{"compound": "pristine Co(0001)", "system": "surface Co atom (bonded to 9 Co, and to Si of the adsorbate; 0.1 Å below the adsorbate-free surface's top heavy atom; one of 3 alike) beside reacted SiBr4 (split into BrSi (on Co) and 3 × Br (on Co)), surface coverage 1.19 nm⁻²", "method": "RPBE ΔSCF on r2SCAN+rVV10 geometries", "remark": "its lab check passed, but had no case like this; its calibration, in a metal, may not carry over; other products may be lower; about the mean of a spin-split line", "Co 2p3/2 binding energy (referenced to the Fermi level, calibrated to one measured line) [eV]": 778.27}
{"compound": "(101) face of alpha-cristobalite SiO₂ carrying 4.9 hydroxyls per square nanometre as single silanols", "system": "Co atom (in a molecule with no bond to the surface; bonded to 5 C and Co; one of 2 alike) of intact adsorbed dicobalt hexacarbonyl tert-butylacetylene, surface coverage 0.61 nm⁻²", "method": "HSE06 ΔSCF on r2SCAN+rVV10 geometries", "remark": "its lab check passed, but had no case like this; its calibration, in a metal, may not carry over; less sure for a transition metal in a compound", "BE(Co 2p3/2) relative to E_vac of the surface prior to adsorption (single-line experimental calibration) [eV]": 786.32}
{"compound": "bare, unpassivated (0001) surface of the α polymorph of Al₂O₃", "system": "Co atom (bonded to 5 C and Co) of intact adsorbed dicobalt hexacarbonyl tert-butylacetylene, surface coverage 0.73 nm⁻²", "method": "PBEsol ΔSCF on r2SCAN+rVV10 geometries", "remark": "its lab check passed, but had no case like this; its calibration, in a metal, may not carry over; a bond of the surface opens; less sure for a transition metal in a compound", "BE(Co 2p3/2) relative to E_vac of the surface prior to adsorption (single-line experimental calibration) [eV]": 786.81}
{"compound": "adsorbate-free (111) surface of CoSi₂ with Si/Co/Si as its top three atomic layers", "system": "surface Co atom (bonded to 5 Si, and to O of the adsorbate; 0.5 Å below the adsorbate-free surface's top heavy atom) beside reacted RuO4 (split into O3Ru (on Co and Si) and O (on Co and Si)), surface coverage 0.91 nm⁻²", "method": "RPBE ΔSCF on r2SCAN+rVV10 geometries", "remark": "its lab check passed, but had no case like this; its calibration, in a metal, may not carry over; other products may be lower", "Co 2p3/2 binding energy (referenced to the Fermi level, calibrated to one measured line) [eV]": 778.24}
{"compound": "pristine Cu(111)", "system": "Co atom (in C5H5Co; bonded to 5 C, and to 3 Cu of the surface) of the adsorbed product of the step Co(C5H5)(CO)* → Co(C5H5)* + CO* (earlier: CoCp(CO)2 dissociates at its bond to CO), surface coverage 1.14 nm⁻²", "method": "PBEsol ΔSCF on r2SCAN+rVV10 geometries", "remark": "its lab check passed, but had no case like this; may be in another magnetic state; its calibration, in a metal, may not carry over; the product may have lower forms; less sure for a transition metal in a compound", "Co 2p3/2 binding energy (referenced to the Fermi level, calibrated to one measured line) [eV]": 777.78}
{"compound": "bare Mo(110)", "system": "Co atom (bonded to 5 C, and to Mo of the surface) of intact adsorbed dicobalt hexacarbonyl tert-butylacetylene, coverage 0.65 per nm²", "method": "PBEsol ΔSCF on r2SCAN+rVV10 geometries", "remark": "its lab check passed, but had no case like this; partly dissociated, with a bond stretched by over 18%; its calibration, in a metal, may not carry over; less sure for a transition metal in a compound", "Co 2p3/2 binding energy (referenced to the Fermi level, calibrated to one measured line) [eV]": 779.32}